First-principles data

When oxygen-site carbon in Cd2B2O5 [P-1, triclinic] (Wyckoff position 2i (0.27, 0.7, 0.06), at the chemical potential limit that most favours the defect) is calculated with r2SCAN with HSE06 band edges, the E_form (E_F at midgap) is 5.05 eV.